Computed values

[HSE06] Cd2HgS2Te (I-4m2), (100) surface, 8.6 Å film: ionisation energy = 5.8 eV
[MS-PBEl] lithium tin bromide LiSnBr3 (P2_1/m, monoclinic), (010) facet, t_film = 8.6 Å: ionisation energy = 6.2 eV
[mTASK] Li2O (lithium oxide) (P4_2/mnm, tetragonal), (001) facet, t_film = 4.6 Å: ionisation energy = 4.5 eV
[PBEsol] Cs2UBr6 (cesium hexabromouranate(IV)) (Fm-3m, cubic), (111) facet, t_film = 6.4 Å: ionisation energy = 4.1 eV
[LDA] (100) ordered In0.4Ga0.4Al0.2As surface (I-4m2, tetragonal), t_film = 4.1 Å: ionisation energy = 5.3 eV
[r2SCAN] rubidium beryllium chloride RbBeCl3 (Cmc2_1, orthorhombic), (010) facet, t_film = 20.6 Å: ionisation energy = 7.2 eV
[PBEsol] Cd2Zn3SSe4 (C2), (100) surface, 13.7 Å film: ionisation energy = 5.5 eV
[HSE06] cesium scandium silver fluoride Cs2ScAgF6 (Fm-3m, cubic), (110) facet, t_film = 12.6 Å: ionisation energy = 7.5 eV
[r2SCAN] KYTe2 (R-3m), (10-10) surface, 7.7 Å film: ionisation energy = 4.6 eV
[HISS+SOC] lead tin selenide Pb3SnSe4 (C2/m, monoclinic), (010) facet, t_film = 8.6 Å: ionisation energy = 5.0 eV
[r2SCAN] ordered GaTe0.5Se0.5, nanosheet: ionisation energy = 5.7 eV
[HSE06] potassium magnesium cadmium arsenide KMg2Cd2As3 (R-3m, rhombohedral), (11-20) facet, t_film = 6.6 Å: ionisation energy = 4.8 eV
[LDA] rutile GeO2 (P42/mnm), (100) surface, 11.1 Å film: ionisation energy = 8.6 eV
[HSE06] (100) BaBF5 surface (Pmn2_1, orthorhombic), t_film = 5.0 Å: ionisation energy = 10.5 eV
[HSE06] (001) CdGa2GeO6 surface (C2/c, monoclinic), t_film = 5.2 Å: ionisation energy = 7.8 eV
[HISS] (010) BaYNO surface (Pca2_1, orthorhombic), t_film = 8.4 Å: ionisation energy = 2.8 eV
[HSEsol] (11-20) YAlCO surface (R-3m, rhombohedral), t_film = 8.6 Å: ionisation energy = 3.6 eV
[SCAN+rVV10] Cs2In2As2S, (110)-oriented slab, thickness: approx. 12 Å, indexing: ordered cell: ionisation energy = 3.6 eV
[r2SCAN] LuSeO3F (P21/m), (100) surface, 8.5 Å film: ionisation energy = 7.7 eV
[HSE06] sodium silver cadmium selenide NaAgCdSe2 (P3m1, trigonal), (11-20) facet, t_film = 4.3 Å: ionisation energy = 5.2 eV
[HSE06] (101) tetragonal lanthanum niobate surface, t_film = 4.9 Å: ionisation energy = 7.7 eV
[r2SCAN] (110) full-Heusler Sr2AuBi surface, t_film = 8.3 Å: ionisation energy = 3.2 eV
[rev-vdW-DF2] potassium strontium rhodium hydride KSrRhH6 (F-43m, cubic), (110) facet, t_film = 8.1 Å: ionisation energy = 5.1 eV
[HSE06] Cd4HgS4Te (Imm2), (100) surface, 8.5 Å film: ionisation energy = 5.7 eV
[PBEsol] CuH (P63mc), (11-20) surface, 4.2 Å film: ionisation energy = 4.7 eV
[HSE06] radium sulfide RaS2 (C2/c, monoclinic), (010) facet, t_film = 4.8 Å: ionisation energy = 5.7 eV
[N12] NaH2I (P2_1/m, monoclinic), nanosheet, 3-layer slab: ionisation energy = 5.6 eV
[PBEsol] BaO (barium oxide) (P6_3/mmc, hexagonal), (10-10) facet, t_film = 15.6 Å: ionisation energy = 2.8 eV [experiment: BaO (Fm-3m): ionisation energy 5 eV (photoemission threshold)]
[TASK] AgInSe2 (Pna21), (010) surface, 12.8 Å film: ionisation energy = 5.7 eV
[rVV10] TeAsCl (P3m1, trigonal), nanosheet, 2-layer slab (remark: doubtful): ionisation energy = 4.2 eV
[PBEsol] Tm2Si2O7 (thulium disilicate) (C2/m, monoclinic), (110) facet, t_film = 5.3 Å (remark: not the ground state): ionisation energy = 5.8 eV
[r2SCAN+D4] rubidium mercury oxide Rb2HgO2 (I4/mmm, tetragonal), (110) facet, t_film = 5.8 Å: ionisation energy = 3.8 eV